Q: What does r2SCAN meta-GGA give for triclinic BaMn2AsN2 (#2)?
A: The modulus of rigidity is 19.6 GPa, the Young modulus is 50.3 GPa, the Poisson's coefficient ν is 0.28, the ρ is 4.95 g/cm^3, the bulk modulus is 28.6 GPa and the universal elastic anisotropy index is 4.0.

Task: estimate the r2SCAN meta-GGA result for monoclinic Y2Ni2Zn3 (#12).
Answer: modulus of rigidity 39.6 GPa, Young modulus 104 GPa, Poisson's coefficient ν 0.32, ρ 6.81 g/cm^3, bulk modulus 93.2 GPa and universal elastic anisotropy index 0.77

Q: What does r2SCAN+rVV10 give for monoclinic Rb2BaO2 (#14)?
A: The modulus of rigidity is 9.9 GPa, the Young modulus is 26.3 GPa, the Poisson's coefficient ν is 0.33, the ρ is 4.51 g/cm^3, the bulk modulus is 25.0 GPa and the universal elastic anisotropy index is 0.62.

Task: estimate the r2SCAN meta-GGA result for tetragonal ZrNbZn6 (#123).
Answer: modulus of rigidity 62.7 GPa, Young modulus 160 GPa, Poisson's coefficient ν 0.28, ρ 7.66 g/cm^3, bulk modulus 120 GPa and universal elastic anisotropy index 0.74